DFT results

With r2SCAN + SOC, we obtain for CB electrons in LuAP in I4/mcm, #140 a Seebeck coefficient at 900 K (doping 1e+18 per cm³) of -594 μV/K, a Seebeck coefficient at 900 K (doping 1e+19 per cm³) of -396 μV/K, a Seebeck coefficient at 900 K (doping 1e+20 per cm³) of -206 μV/K and a Seebeck coefficient at 900 K (doping 1e+21 per cm³) of -64 μV/K.

With r2SCAN+U, we obtain for Sr$_2$YFeO$_5$ in Cmc2$_1$, #36 (at 300 K) a cubic forces at classical thermal displacements percent of harmonic of 17, a four phonon percent of heat carrying phonons scattering of 10 and a tunnelling percent of conductivity of 10.